DFT results

[r2SCAN+rVV10] a-SiO₂ (4.1 OH/nm²), C atom (in a molecule with no bond to the surface; bonded to 3 H and C) of intact adsorbed acetic acid, adsorbed at an areal density of 0.69/nm² (remark: one small patch, and a learned potential made the glass; the surface is metastable, as it has a lower form): length of the C–H bond = 1.09 Å, C-C bond distance = 1.49 Å, height relative to the topmost heavy atom of the surface before adsorption = -0.7 Å